RPBE//rev-vdW-DF2 gives the reaction Pt(MeCp)(CH3)3* → Pt(MeCp)(CH3)2* + CH3* on Pt(111) (remark: this method puts whole depositions too far uphill; an adsorbate's ring lies on the surface, and has nearly left its metal) a reaction energy (each species adsorbed separately) of -1.30 eV.
rev-vdW-DF2 predicts that the reaction Hf(CH3O)(MeCp)2(CH3)(NH)* + H* → Hf(CH3O)(MeCp)2(NH)* + CH4* on Hf/N-terminated HfN(100) (remark: this method puts whole depositions too far uphill) has a reaction energy (each species adsorbed separately) of -0.80 eV.
RPBE//r2SCAN+rVV10 predicts that the reaction O-H* + HfCl4 → O-HfCl3* + HCl (first ligand exchange) on hydroxylated monoclinic HfO2(-111), with 2.3 terminal OH, 2.3 bridging OH and 2.3 H2O per nm² (1.31 nm² cell) (remark: not checked against measurements; other bonds change too) has a reaction energy (from the separated reactants to the separated products) of 0.31 eV.
optB88-vdW//rev-vdW-DF2 gives CH₃CH₂I* → C₂H₅* + I* on Rh(111) at an hfac precoverage of 1.3 nm⁻² (1.57 nm² cell, hfac: hexafluoroacetylacetonate) (remark: not checked against measurements) a reaction energy (each species adsorbed separately) of -1.20 eV.
rev-vdW-DF2 gives the dissociation of adsorbed SiFI₃ into adsorbed SiI₃ and F on Si/Ti-terminated C54 TiSi₂(131) (a < b < c setting) (remark: not checked against measurements; an adsorbate has partly split; close to its periodic image, so may depend on the cell's size) a reaction energy (each species adsorbed separately) of -1.06 eV.
rev-vdW-DF2 predicts that the reaction Ru(PF3)2* → Ru(PF3)* + PF3* on Ru/Si-terminated CsCl-type RuSi(110) precovered with 6.2 P per nm² (0.97 nm² cell) (remark: this method puts whole depositions too far uphill; the surface itself rearranges; the layer rearranges into a higher form than its reference, and a lower one may exist) has a reaction energy (each species adsorbed separately) of 0.19 eV.
PBE0-D3(BJ) on r2SCAN+rVV10 geometries predicts that the reaction Si-Si + NH3 → Si-NH2 + H-Si of one molecule with one Si-Si bond in amorphous Si₄₀O₇₀ cell representing SiOₓ at x = 1.75 (at one 2.37 Å bond picked for a low transition state, with the attacked Si bonded to 2 O and 2 Si, and the leaving Si to 3 O and 1 Si at angles of 103°, 112° and 117° to the bond) (remark: the same calculation in r2SCAN+rVV10 missed its lab check on reaction energies; the glass is a bond-switching model; other bonds change too) has a reaction energy (from the free gas and the empty glass, negative if favourable) of -0.25 eV.
r2SCAN on r2SCAN+rVV10 geometries gives the reaction Si-F + H2S → Si-SH + HF of one molecule with one Si-F bond in F-doped silicon oxide (SiOF) with 7 at.% F (amorphous Si₃₆F₈O₆₈ model) (at one 1.58 Å bond picked as typical, with the attacked Si bonded to F at 1.58, O at 1.60, O at 1.60 and O at 1.62 Å, and the leaving F to 1 Si) (remark: the same calculation in r2SCAN+rVV10 missed its lab check on reaction energies; the glass is a bond-switching model) a reaction energy (from the free gas and the empty glass, with the by-product removed to the gas, negative if favourable) of 1.19 eV.
RPBE//rev-vdW-DF2 predicts that dissociation of adsorbed SiH₂I₂ into SiH₂I* and I* on Si-terminated CoSi₂(111) bearing 1.8 PF₃ per nm² (1.12 nm² cell) (remark: not checked against measurements) has a reaction energy (each species adsorbed separately) of -0.85 eV.
RPBE//r2SCAN+rVV10 predicts that the etch step (*Ge)Si(OH)3 + H(g) → *Ge• + SiH(OH)3(g) (H• breaking the last Si-Ge back bond, from the Si side) on Ge(111) with one H on each top Ge atom (1.25 nm² cell) (remark: not checked against measurements) has a reaction energy (from the separated reactants to the separated products) of -1.67 eV, a reaction energy (from the separated reactants to the adsorbed products, before desorption) of -1.54 eV and a desorption energy of the gaseous product of -0.13 eV.
rev-vdW-DF2 gives the surface reaction CH₂CCH_ads → CH₂C_ads + CH_ads at the Al/Ru-terminated (110) surface of RuAl (remark: not checked against measurements) a reaction energy (each species adsorbed separately) of -0.42 eV.
r2SCAN+rVV10//rev-vdW-DF2 gives the reaction cyclo[CH(SiCl2)CHCHCHCH]* → (Cp)* + SiCl2* on Si-terminated HfSi(210) (axes b < c < a) (remark: not checked against measurements) a reaction energy (each species adsorbed separately) of -0.35 eV.
HSE06-D3(BJ)//r2SCAN+rVV10 predicts that the reaction In(CH3)3(g) → In(CH3)2* + CH3* (dissociative adsorption; In(CH3)2 goes to the Sb atom and CH3 to the Al atom) at two bonded surface atoms (bare Al and bare Sb) on clean AlSb(110) (1.61 nm² cell) (remark: not checked against measurements) has a reaction energy (from the separated reactants to the product) of -2.25 eV.
rev-vdW-DF2 gives the reaction SiH₃F* → SiH₃* + F* on Si-terminated ZrSi₂(021) (axes c < a < b) (remark: not checked against measurements) a reaction energy (each species adsorbed separately) of -1.04 eV.
r2SCAN+rVV10 gives the ligand transfer F* + TaCl5 → Cl* + TaFCl4, which hands Cl to a top Al atom (originally bonded to 3 O and 3 F) on surface-fluorinated α-Al₂O₃(0001), 15.3 F nm⁻² (1.37 nm² cell) (remark: not checked against measurements; a surface atom is also pulled from its site; the product has a lower form) a reaction energy (from the separated reactants to the separated products) of 2.56 eV and a desorption energy of the gaseous product of 0.78 eV.
r2SCAN+rVV10//rev-vdW-DF2 predicts that the surface reaction CHCCH_ads → CHC_ads + CH_ads over Ir(100) (remark: not checked against measurements) has a reaction energy (each species adsorbed separately) of -0.91 eV.